Task: estimate the DFT (r2SCAN) result for Fe (space group Fm-3m) (+0.8% biaxial strain in the (001) plane) (remark: doubtful).
Answer: D(E) averaged from about 0.2 eV below to about 0.2 eV above EF 1.557 states/eV per atom and average vF 3.843 10⁵ m/s

Q: What does DFT-PBE give for Ni6CoFe (space group P4/mmm)?
A: The D(E) averaged from about 0.2 eV below to about 0.2 eV above EF is 1.272 states/eV per atom, the spin polarisation of the electronic states near the Fermi level is -76.69 % and the maximum atom-resolved spin moment is 2.873 μ_B.

Q: What does BLYP give for NiCoRuSi6 (space group P3m1) (at 3 GPa)?
A: The D(E) averaged from about 0.2 eV below to about 0.2 eV above EF is 0.348 states/eV per atom.

Task: estimate the optB86b-vdW result for body-centered cubic Au.
Answer: D(E) averaged from about 0.2 eV below to about 0.2 eV above EF 0.287 states/eV per atom, average vF 13.93 10⁵ m/s, C11 152.7 GPa, C12 161.4 GPa and C44 64.89 GPa

Task: estimate the DFT-PBEsol result for In4AuPt (space group R-3m) (+2.25% biaxial strain in the (0001) plane).
Answer: D(E) averaged from about 0.2 eV below to about 0.2 eV above EF 0.368 states/eV per atom, strain energy per atom 7.835 meV atom⁻¹ and mean in-plane stress (negative in compression) 2.651 GPa

Q: What does DFT-PBEsol give for Al3N2As (space group P3m1)?
A: The D(E) averaged from about 0.2 eV below to about 0.2 eV above EF is 0.193 states/eV per atom.

Task: estimate the DFT (LDA) result for Cu2AgNi (space group I-4m2).
Answer: D(E) averaged from about 0.2 eV below to about 0.2 eV above EF 0.461 states/eV per atom and average vF 5.937 10⁵ m/s

Task: estimate the optB88-vdW result for NbSiC2 (space group P3m1).
Answer: D(E) averaged from about 0.2 eV below to about 0.2 eV above EF 0.250 states/eV per atom

Q: What does revTPSS give for NbVSi2 (space group R-3m)?
A: The D(E) averaged from about 0.2 eV below to about 0.2 eV above EF is 0.815 states/eV per atom and the average vF is 3.869 10⁵ m/s.

Q: What does DFT-PBEsol give for Zr2CN (space group R-3m) (-0.75% biaxial strain in the (0001) plane)?
A: The D(E) averaged from about 0.2 eV below to about 0.2 eV above EF is 0.251 states/eV per atom, the average vF is 8.135 10⁵ m/s, the strain energy per atom is 2.321 meV atom⁻¹ and the mean in-plane stress (negative in compression) is -4.005 GPa.

Q: What does optB88-vdW give for NiZr2 (space group I4/mcm) (at 6 GPa)?
A: The D(E) averaged from about 0.2 eV below to about 0.2 eV above EF is 1.003 states/eV per atom.

Task: estimate the PW91 result for delta-WN (space group P-6m2).
Answer: D(E) averaged from about 0.2 eV below to about 0.2 eV above EF 0.519 states/eV per atom and average vF 7.013 10⁵ m/s

Task: estimate the DFT (LDA) result for GaBNP (space group P3m1).
Answer: D(E) averaged from about 0.2 eV below to about 0.2 eV above EF 0.167 states/eV per atom and average vF 11.56 10⁵ m/s

Q: What does DFT (LDA) give for ordered PtPdGe0.5Si1.5 (space group Pm) (-4.5% biaxial strain in the (001) plane, other dimensions held)?
A: The D(E) averaged from about 0.2 eV below to about 0.2 eV above EF is 0.254 states/eV per atom and the mean in-plane stress (negative in compression) is -23.31 GPa.

Q: What does DFT (LDA) give for NiMnFe2 (space group P2/m)?
A: The D(E) averaged from about 0.2 eV below to about 0.2 eV above EF is 1.456 states/eV per atom, the average vF is 2.443 10⁵ m/s, the spin polarisation of the electronic states near the Fermi level is 5.56 % and the maximum atom-resolved spin moment is 1.228 μ_B.

Q: What does DFT-PBEsol give for Ba2ZrNbO6 (space group P4/mmm) (on the lattice of Sr2ZrNbO6)?
A: The D(E) averaged from about 0.2 eV below to about 0.2 eV above EF is 0.227 states/eV per atom.